compound; symmetry; functional; heat of formation [eV/atom]
RbRuCl6; R-3m; r²SCAN+rVV10; -1.15
Au3GaY4; Pmm2; r2SCAN; -0.88
CuHTe; P-1; r²SCAN+rVV10; -0.03
Fe3MnP2; Pm; r2SCAN; -0.40